Calculated properties

orthorhombic La5 Ru1 Sn2 in Pbam, #55, (010) slab, t$_{film}$ = 18.7 Å by r²SCAN+D3(BJ)+SOC → calculated E$_{gap}$ 0.00 eV
rhombohedral Bi1 Sb2 Te4 in R$\bar{3}$m, #166, Sb$_{Te}^{0}$ defect (3-fold site), relative to the pure elements, supercell of 28 atoms by r²SCAN+D3(BJ) → formation energy E$_f$ -0.08 eV